DFT results

## Ca4Zn3HgAs4 [P1]
MACE-MPA-0 (machine-learned potential) results
lowest optical phonon at the zone centre (negative if imaginary): 36.10 cm⁻¹

## delta-gallium monoselenide [#186], uniaxial [1-100] strain of +2%, laterally clamped
rVV10 results
energy relative to the unstrained cell: 2.674 meV/atom
uniaxial stress, positive in tension: 1.638 GPa

## SnMoS4 [Cm], +4.5% biaxial strain in the (100) plane, other dimensions held
r2SCAN+rVV10 results
remark: without LO-TO splitting
highest zone-center phonon frequency: 368 cm⁻¹

## hexagonal TiOsP [#189]
PBEsol results
density of states within about 0.2 eV of the Fermi level: 0.717 states/eV per atom